Computed values

| Crystal | Space group | Method | Result |
|---|---|---|---|
| ZnAl₂GeSb₄ | P4̄2m | r2SCAN+rVV10 | ρ_calc 4.92 g cm⁻³; E_hull (compound itself excluded from the hull) 29 meV atom⁻¹; energy of cohesion 3.16 eV atom⁻¹; electronic DOS g(E_F) 0.04 per eV per atom |
| SrBiNiTaO6 | R3 | HSE06 | maximum local magnetic moment 1.73 Bohr magnetons; μ_0M 0.00 T; min(E_non-FM) − E_FM -4 meV per magnetic atom |